LiLa2FeO6 (R-3), substitutional Mo on the Fe site, 1/4 substitution; r2SCAN (remark: not the ground state); total spin magnetic moment of the cell 8 μB; largest local magnetic moment (spin contribution) 2.305 μB
HgTeSe2 (C2/m), sheet, 2 monolayers; HSEsol; E_vac − E_VBM 5.3 eV
SrBiSe2F, substitutional Ge on the Bi site in a sheet, 1/4 substitution; r2SCAN+rVV10 (remark: doubtful); total spin magnetic moment of the cell 0.125 μB; largest local magnetic moment (spin contribution) 0.028 μB
TiNb3Mo2Al4 (P1); MS-B86bl (remark: doubtful: it includes the strain energy of another functional's geometry); mixing energy relative to Ti2MoAl2 and Nb2MoAl2 in the C2/m structure 1.051 meV atom⁻¹
PbCd2Se3 (C2/c); HSE06; lattice parameter a 7.144 Å; unit cell dimension b 12.48 Å; unit-cell edge length c 7.127 Å; theoretical density 7.389 g cm⁻³; ⟨d_NN⟩ 2.828 Å; conventional unit cell angle β 108.8 °
Pt2CuIn (I4/mmm), (100) surface plane, d_slab = 4.0 Å; r2SCAN (remark: doubtful); DOS near E_F (about ±0.2 eV) 0.447 states/eV per atom
Ta3Ti2V2C7 (R-3m), substitutional Ge on the C site (next to 3 Ta and 3 Ti), 14.3% Ge doping; r2SCAN; DOS near E_F (about ±0.4 eV) 0.413 states/eV per atom
BaAu2Sn (R-3m), Zn substituting for Au, 1 in 16; HSE06; substitution energy 0.4 eV
CdSbP (C2); PBEsol; calculated min. direct gap 0.701 eV
TiNiAl2 (P4/mmm), neutral antisite Ti on the Ni sublattice, 32-atom simulation cell, with respect to the elemental phases; LDA (remark: doubtful: it includes the strain energy of another functional's geometry); formation energy E_f 1.9 eV
Sc3Zr5N8 (R-3m); r2SCAN; lattice parameter a 6.436 Å; unit-cell edge length c 15.77 Å
Cd2ZnTe3 (P1), neutral interstitial Cu atom, 36-atom simulation cell, with respect to the elemental phases; r2SCAN; formation energy E_f 2.3 eV
Ti4AgAl5 (P4/mmm), (110) surface plane, d_slab = 4.0 Å; HSE06; vacuum work function 3.9 eV
InGa3Te3S (P3m1); r2SCAN+D3(BJ); calculated largest eigenvalue gap in the neighborhood of the Fermi level 0.590 eV; calculated E_LUMO − E_HOMO 0.590 eV
CsCuF3 (P4/mbm), (101) surface plane, d_slab = 8.4 Å; r2SCAN+D3(BJ) (remark: doubtful: it includes the strain energy of another functional's geometry); surface energy per unit area 0.5 J/m^2
Ru2CoAgAl4 (R-3m); r2SCAN; DOS near E_F (about ±0.4 eV) 0.393 states/eV per atom
HfCu8In3 (Cm), Sn substituting for In (next to 12 Cu, 3 Hf and 1 In), 1 in 9; r2SCAN+SOC (remark: doubtful: it includes the strain energy of another functional's geometry); substitution energy 0.5 eV
CsNaHgF6 (P312); r2SCAN; DOS near E_F (about ±0.2 eV) 1.205 states/eV per atom
CsRb4I5 (R-3m), substitutional Tl on the Rb site (site 2 of 2), 1/12 substitution; LDA; calculated largest eigenvalue gap in the neighborhood of the Fermi level 3.463 eV; calculated E_LUMO − E_HOMO 3.463 eV
monoclinic YNbO4, substitutional Gd on the Y site, 1/4 substitution; PBEsol; total spin magnetic moment of the cell 7 μB; largest local magnetic moment (spin contribution) 6.870 μB
Na5InO4 (Pmmn), (100) surface plane, d_slab = 11.0 Å; r2SCAN+rVV10; CBM depth below vacuum 2.3 eV
Sc2AlNbO7 (Cm); PBEsol; atomic volume 13 Å³/atom
AgCuInGaSe4 (I-4), substitutional Zn on the In site, 1/4 substitution; r2SCAN; lattice parameter a 5.856 Å; unit-cell edge length c 11.34 Å; avg. dopant–NN distance (4 neighbors) 2.475 Å; volumetric strain based on volume per atom -1.683 %
Sc2SbBi (Pbcm), (010) surface plane, d_slab = 3.6 Å; v2-sregTM; calculated band gap 0.4 eV
Al2TaNbO8 (C2), neutral vacant Al site (site 1 of 2), 24-atom simulation cell, with respect to the elemental phases; SOGGA; formation energy E_f 11.8 eV
Ba2La4As3N2 (I4/mmm), (101) surface plane, d_slab = 9.5 Å; r2SCAN; DOS near E_F (about ±0.2 eV) 0.564 states/eV per atom
Mn2CuAs2O8 (P-1), neutral vacant O site (site 4 of 4), 26-atom simulation cell, with respect to the elemental phases; LDA (remark: doubtful: it includes the strain energy of another functional's geometry); formation energy E_f 2.2 eV
Mg2LaZn2Sn2, (11-20) film, ca. 9 Å thick, in the ordered crystal's own setting, outermost Mg sites occupied by Cd; HSE06 (remark: doubtful: the cells may differ in a second way, such as a distortion that only some of them made, so their differences needn't come from the stated change); vacuum work function 4.1 eV
TaNb2CN2 (P3m1), neutral vacant C site (site 1 of 2), 48-atom simulation cell, with respect to the elemental phases; r2SCAN; formation energy E_f 1.8 eV
A15 Mo3Ge, substitutional Pt on the Mo site, 1/24 substitution; r2SCAN+SOC; substitution energy 1.3 eV
Cd5SSe4 (I-4); PBEsol; calculated band gap 0.6 eV
BaMg2AuSi (I4mm); PBEsol; elastic stiffness coefficient c33 86.59 GPa; elastic stiffness coefficient c44 33.50 GPa; Poisson's ratio (Voigt–Reuss–Hill average) 0.265; v_L (polycrystal) 4.098 km/s; transverse acoustic velocity v_T in polycrystalline form 2.317 km/s; elastic-constant Debye temperature T_D 266.6 K